Calculated properties

amorphous In-Ga-Zn oxide (In:Ga:Zn = 2:1:2), 11 O atoms (those within 4 Å of the defect) at an O vacancy (charge 0; the missing O was bonded to 2 Ga and 1 Zn; nearest metals Ga at 1.4 Å, Ga at 1.7 Å, Zn at 2.0 Å, Zn at 3.0 Å and In at 3.2 Å) | r²SCAN (remark: not checked against measurements; a learned potential made the glass) | mean initial-state O 1s binding-energy shift (relative to the same atoms without the defect) -0.03 eV
amorphous In-Ga-Zn oxide (In:Ga:Zn = 3:1:2), 14 O atoms (those within 4 Å of the defect) at an O vacancy holding one H (charge +1; as H on metal; the missing O was bonded to 3 In; nearest metals In at 2.0 Å, In at 2.3 Å, In at 2.5 Å, Zn at 3.6 Å and In at 3.7 Å) | r²SCAN (remark: not checked against measurements; a learned potential made the glass; without the cell's charged background, about 0.2 eV higher per unit of positive charge) | mean initial-state O 1s binding-energy shift (relative to the same atoms without the defect) -0.02 eV
amorphous In-Ga-Zn-O (In:Ga:Zn = 3:1:1), 12 O atoms (those within 4 Å of the defect) at an O vacancy (charge 0; the missing O was bonded to 3 In; nearest metals In at 1.7 Å, In at 1.8 Å, In at 2.2 Å, In at 3.2 Å and Ga at 3.6 Å) | r²SCAN (remark: not checked against measurements; a learned potential made the glass) | mean initial-state O 1s binding-energy shift (relative to the same atoms without the defect) 0.09 eV
reduced-density amorphous InGaZnO4 (ρ = 5.53 g cm⁻³), 13 O atoms (those within 4 Å of the defect) at an O vacancy holding one H (charge -1; as H on metal; the missing O was bonded to 2 In and 1 Ga; nearest metals In at 1.9 Å, Ga at 1.9 Å, In at 2.1 Å, Zn at 3.9 Å and Zn at 3.9 Å) | r²SCAN (remark: not checked against measurements; a learned potential made the glass; metals trap two of the electrons, and in HSE06 such forms are almost never as stable as charge +1; without the cell's charged background, about 0.2 eV higher per unit of positive charge) | mean initial-state O 1s binding-energy shift (relative to the same atoms without the defect) -0.17 eV
bilayer of a-Y2O3 on top of a-SiO2, model's 7 O atoms bonded to three Y in the amorphous Y2O3 in a stack | PBEsol on HSE06 geometries (remark: atoms' shifts narrowly missed their lab check; one small model of the interface) | mean initial-state O 1s binding-energy shift (relative to the mean line inside the amorphous Y2O3) -0.18 eV | lowest initial-state O 1s binding-energy shift (relative to the mean line inside the amorphous Y2O3) -0.50 eV | highest initial-state O 1s binding-energy shift (relative to the mean line inside the amorphous Y2O3) 0.02 eV
amorphous In-Ga-Zn oxide (In:Ga:Zn = 4:2:3), 13 O atoms (those within 4 Å of the defect) at an O vacancy holding one H (charge +1; as H on metal; the missing O was bonded to 1 In, 1 Ga and 1 Zn; nearest metals Ga at 1.9 Å, Zn at 2.3 Å, In at 2.6 Å, Zn at 3.0 Å and In at 3.5 Å) | r²SCAN (remark: not checked against measurements; a learned potential made the glass; without the cell's charged background, about 0.2 eV higher per unit of positive charge) | mean initial-state O 1s binding-energy shift (relative to the same atoms without the defect) 0.11 eV
non-crystalline Ga-Zn oxide of metal composition Ga:Zn = 1:2, 18 O atoms (those within 4 Å of the defect) at an O vacancy holding one H (charge -1; as H on metal; the missing O was bonded to 1 Ga and 3 Zn; nearest metals Zn at 1.5 Å, Zn at 1.6 Å, Zn at 1.8 Å, Zn at 2.0 Å and Zn at 3.3 Å) | r²SCAN (remark: not checked against measurements; a learned potential made the glass; metals trap two of the electrons, and in HSE06 such forms are almost never as stable as charge +1; without the cell's charged background, about 0.2 eV higher per unit of positive charge) | mean initial-state O 1s binding-energy shift (relative to the same atoms without the defect) 0.05 eV
non-crystalline Ga-Zn oxide of metal composition Ga:Zn = 1:5, 10 O atoms (those within 4 Å of the defect) at interstitial H (charge -1; as H on metal; nearest metals Zn at 1.7 Å, Zn at 2.0 Å, Zn at 2.2 Å, Zn at 3.0 Å and Ga at 3.2 Å) | r²SCAN (remark: not checked against measurements; a learned potential made the glass; usually not the lowest form at this charge; without the cell's charged background, about 0.2 eV higher per unit of positive charge) | mean initial-state O 1s binding-energy shift (relative to the same atoms without the defect) -0.23 eV
amorphous In-Ga-Zn-O (In:Ga:Zn = 5:1:3), 11 O atoms (those within 4 Å of the defect) at an O vacancy (charge 0; the missing O was bonded to 2 In, 1 Ga and 1 Zn; nearest metals Ga at 1.7 Å, Zn at 1.7 Å, In at 2.5 Å, In at 3.0 Å and Ga at 3.5 Å) | r²SCAN (remark: not checked against measurements; a learned potential made the glass) | mean initial-state O 1s binding-energy shift (relative to the same atoms without the defect) -0.15 eV
amorphous Al2O3 on amorphous InGa3Zn2O8, model's 6 O atoms bonded to two Al and one Ga in the amorphous Al2O3 in a stack | PBEsol on HSE06 geometries (remark: atoms' shifts narrowly missed their lab check; one small model of the interface; includes this model's interface dipole) | mean initial-state O 1s binding-energy shift (relative to the mean line inside the amorphous InGa3Zn2O8) -0.43 eV | lowest initial-state O 1s binding-energy shift (relative to the mean line inside the amorphous InGa3Zn2O8) -0.99 eV | highest initial-state O 1s binding-energy shift (relative to the mean line inside the amorphous InGa3Zn2O8) 0.10 eV
amorphous form of In2O3, 11 O atoms (those within 4 Å of the defect) at an O vacancy (charge +2; the missing O was bonded to 4 In; nearest metals In at 2.2 Å, In at 2.5 Å, In at 2.9 Å, In at 3.0 Å and In at 3.6 Å) | r²SCAN (remark: not checked against measurements; a learned potential made the glass; without the cell's charged background, about 0.2 eV higher per unit of positive charge) | mean initial-state O 1s binding-energy shift (relative to the same atoms without the defect) 0.14 eV
amorphous In-Ga-Zn-O (In:Ga:Zn = 1:1:4), 12 O atoms (those within 4 Å of the defect) at interstitial H (charge -1; as H on metal; nearest metals Zn at 1.7 Å, In at 1.8 Å, Zn at 2.6 Å, Ga at 3.2 Å and Zn at 3.2 Å) | r²SCAN (remark: not checked against measurements; a learned potential made the glass; usually not the lowest form at this charge; without the cell's charged background, about 0.2 eV higher per unit of positive charge) | mean initial-state O 1s binding-energy shift (relative to the same atoms without the defect) -0.10 eV
ZrO2/SiO2 on Si(001), model's 3 O atoms bonded to two Zr and one Si in the amorphous SiO2 on the channel's upper face in a stack | PBEsol on HSE06 geometries (remark: atoms' shifts narrowly missed their lab check; one small model of the interface) | mean initial-state O 1s binding-energy shift (relative to the mean line inside the amorphous SiO2 on the channel's upper face) 0.01 eV | lowest initial-state O 1s binding-energy shift (relative to the mean line inside the amorphous SiO2 on the channel's upper face) -0.14 eV | highest initial-state O 1s binding-energy shift (relative to the mean line inside the amorphous SiO2 on the channel's upper face) 0.24 eV
amorphous ZrO2 sandwiched between TiN(001) electrodes, model's 9 O atoms bonded to two Zr and one Ti in the amorphous ZrO2 in a stack | PBEsol on r2SCAN geometries (remark: atoms' shifts narrowly missed their lab check; one small model of the interface; the stack has a lower, rebuilt form; the shift's zero is unsure by a few tenths of an eV) | mean initial-state O 1s binding-energy shift (relative to the mean line 3 to 5.5 Å from the metal in the amorphous ZrO2) -0.11 eV | lowest initial-state O 1s binding-energy shift (relative to the mean line 3 to 5.5 Å from the metal in the amorphous ZrO2) -0.31 eV | highest initial-state O 1s binding-energy shift (relative to the mean line 3 to 5.5 Å from the metal in the amorphous ZrO2) 0.04 eV
SiO2 on diamond(111), model's 36 O atoms bonded to one C and one Si in the amorphous SiO2 in a stack | PBEsol on HSE06 geometries (remark: atoms' shifts narrowly missed their lab check; one small model of the interface) | mean initial-state O 1s binding-energy shift (relative to the mean line inside the amorphous SiO2) -0.83 eV | lowest initial-state O 1s binding-energy shift (relative to the mean line inside the amorphous SiO2) -1.06 eV | highest initial-state O 1s binding-energy shift (relative to the mean line inside the amorphous SiO2) -0.58 eV
amorphous In-Ga-Zn-O (In:Ga:Zn = 1:3:6), 12 O atoms (those within 4 Å of the defect) at an O vacancy (charge 0; the missing O was bonded to 1 In, 2 Ga and 1 Zn; nearest metals Ga at 1.6 Å, Ga at 1.7 Å, Zn at 1.8 Å, In at 2.8 Å and Ga at 3.2 Å) | r²SCAN (remark: not checked against measurements; a learned potential made the glass) | mean initial-state O 1s binding-energy shift (relative to the same atoms without the defect) 0.01 eV